formula; symmetry; system; theory; remark; result
cubic gallium monoarsenide; -; substitutional Co on the Ga site, in its lowest form at each charge; HSE06 hybrid DFT; -; one third of the trace of the isotropic elastic dipole tensor, Tr(P)/3, in the -1 charge state with the Fermi energy at the valence-band edge (positive if the defect expands the lattice) -1.0 eV
4H-SiC; P63mc; Y on C's site, on the 2a site with 4 Si neighbours at a mean 1.89 Å, with the pure elements as reservoirs; rev-vdW-DF2 with HSE06 band edges; "not converged with the cell's size; not checked against measurements"; "formation energy for EF in the middle of the band gap 9.10 eV; favored charge state for the Fermi level at the gap center 2 e"
Pca2₁ Hf0.5Zr0.5O2; -; (001) film at +3% biaxial strain, one quasi-random Hf16Zr16O64 cell, single domain, axis 1 the long one and 3 along the polarization as counted from fluorite; DFT-LDA; not checked against measurements; "C44 85 GPa; C55 73 GPa; C66 104 GPa"
wurtzite AlN; P63mc; Ti on Al's site, charge +1, no free-carrier scattering, 1e20 defects/cm³, averaged over directions; HSE06 (partly with r2SCAN force constants) + T-matrix and Boltzmann transport; "the same calculation in r2SCAN missed its lab check on dopants that give free carriers; the defect's scattering is probably a little low"; "phononic thermal conductivity kph at 200 K 382 W/mK; phononic thermal conductivity kph at 400 K 165 W/mK; phononic thermal conductivity kph at 600 K 107 W/mK"